AgCu2GaS4 in I-42m, P substituting for S, 1 in 16 | MACE-MPA-0 (machine-learned potential) | substitution energy E_sub: 1.10 eV
Al₂Ti₆O in Fm3̄m, No. 225, Mo substitutional on Ti, 1 out of 24 | PET-MAD-S 1.6 (machine-learned potential) | substitution energy E_sub: 0.50 eV
Ag2Cu in P4/nmm, Pt substituting for Ag (13-fold site), 1 in 16 | r2SCAN | substitution energy E_sub: -0.50 eV
BaSi4O9 in P-6c2, Sb substituting for Si (6-fold site), 1 in 8 | PBEsol | substitution energy E_sub: 5.49 eV